Computed values

| compound | symmetry | system | theory | remark | result |
|---|---|---|---|---|---|
| Sr₀.₃Ca₀.₇Ni₄O₈ | R3̄m | random-alloy phase | r2SCAN+U | - | volume 12 Å³/atom |
| AgC5O3NH4S | C2 | - | r2SCAN+rVV10 | - | NN C–H separation 1.08 Å; NN C–N separation 1.34 Å; C–C nearest-neighbor distance 1.38 Å; NN O–S separation 1.46 Å; NN Ag–N separation 2.14 Å; NN Ag–O separation 2.34 Å |
| M'-dysprosium tantalate(0 1 0) | - | terminated by 2 O over Dy, from the bulk band edges | hybrid DFT (HSE06) | 4f levels left out | electron affinity (EA) 3.0 eV |
| hexagonal SrYPd₄In₂(0001) | P6̄m2 | terminated by Sr over Pd | DFT (r2SCAN) | - | work function φ 2.5 eV |
| zincblende gallium(III) phosphide | - | migration of the Pd interstitial, neutral | hybrid DFT (HSE06) | - | energy barrier for three-dimensional migration 0.41 eV |
| tetragonal Y₂Rh₄GaSi₃ | P4̄m2 | neutral point defect Vac_Si, 1d site (0, 0, 0.5), under Si-rich conditions | DFT (r2SCAN) | - | ΔE_f without atomic relaxation 2.08 eV; change in net magnetisation 0.0 μ_B |
| hexagonal Mn₂Ge(0001) | P6₃/mmc | terminated by MnGe over Mn and, on the other side, terminated by Mn over MnGe and Mn | DFT (r2SCAN) | - | surface energy averaged over both terminations 1.25 J m-2; directionally averaged mean tensile surface stress f 0.8 N/m |
| trigonal YSc₂N₃ | P3̄m1 | point defect Zr_Y, under the most favorable growth conditions for the defect | r2SCAN with HSE06 band edges | Its formation energy is below zero at every Fermi level, so either the crystal takes up this defect in bulk, or a competing phase that would limit it isn't listed | formation energy with the Fermi level at midgap -0.92 eV |
| tetragonal ZrSnTe | P4/nmm | single chromium impurity atom | DFT (r2SCAN) | it replaces Zr | enthalpy of solution at saturation 0.90 eV; solute-induced volume change 0.1 Å³ per solute atom; solute magnetic moment 3.9 μ_B |
| tetragonal strontium titanium oxide | P4mm | point defect Vac_O, 1b site (0.5, 0.5, 0.02) | hybrid DFT (HSE06) | further charges may be stable; By its imaginary polar vibration the perfect crystal would distort at 0 K, and these numbers are for the undistorted form | charge-state transition level (+1/+2) referenced to the VBM 3.36 eV; charge-state transition level (+1/+2) under the CBM 0.00 eV; charge-state transition level (0/+1) referenced to the VBM 3.36 eV; charge-state transition level (0/+1) under the CBM 0.00 eV |
| cuprite (dicopper oxide) | - | N_O-Vac_Cu | hybrid DFT (HSE06) | the host may rearrange around v_Cu(0) | E_bind (Fermi level at the valence band maximum, energy cost of separating the pair) 0.08 eV; E_bind (neutral pair from neutral constituents, energy cost of separating the pair) 0.12 eV |
| orthorhombic Mg₂GaSbN₄ | Pmn2₁ | point defect Vac_N, 2a site at (0, 0.34, 0.13) | r2SCAN with HSE06 band edges | further charges may be stable | free-to-bound emission linewidth at 300 K (electron capture in charge state +2) 0.49 eV |